Calculated properties

protonolysis reaction WO(CH3O)2Cl2(g) + CH3OH(g) → WO(CH3O)3Cl(g) + HCl(g) by ωB97X-D3(BJ) → length of the new tungsten–oxygen bond in the first reaction product 1.88 Å, Mayer bond order of the first product's new tungsten–oxygen bond 1.08, Hirshfeld charge of W in the first product 0.83 e, d(H–Cl) of the new bond in the second product 1.28 Å, second-product Mayer bond order for the newly created H–Cl bond 0.99
the third transition state in the aqueous cleavage of the W-O bond of WO2(OH)-OWO2OH (a cluster model of WO3) by HF2⁻, 6 further explicit waters, etchant at 1 mol/L, a path on which the metal first binds the new group; at this point: W-O breaks by B3LYP-D4/C-PCM → interatomic distance r(W-O) for the bond to the departing group 3.114 Å, magnitude of the unstable-mode frequency 36 cm⁻¹